At the PBEsol level, L12 Ni3Ge shows a volume of 11 Å³/atom.